First-principles data

r2SCAN+rVV10 gives AlHSe [P-1] a ρ_calc of 3.53 g/cm3, an energy relative to the most stable decomposition products of 8 meV atom⁻¹ and a cohesive energy E_c of 3.50 eV per atom.
DFT (r2SCAN) gives NaSbTe2 [R-3m] a ρ_calc of 5.24 g/cm3, an energy relative to the most stable decomposition products of -27 meV atom⁻¹ and a cohesive energy E_c of 2.58 eV per atom. As measured, NaSbTe2 (cubic, Fm-3m) has a density of 5.24 g/cm³ (calculated from lattice parameters; quenched, metastable).
DFT (r2SCAN) predicts that Li7PH4 [I4/mmm] has a ρ_calc of 1.13 g/cm3, an energy relative to the most stable decomposition products of 39 meV atom⁻¹ and a cohesive energy E_c of 2.52 eV per atom.
DFT (r2SCAN) predicts that layered perovskite NaLaTiO4 has a ρ_calc of 4.91 g/cm3, an energy relative to the most stable decomposition products of -1 meV atom⁻¹ and a cohesive energy E_c of 6.25 eV per atom.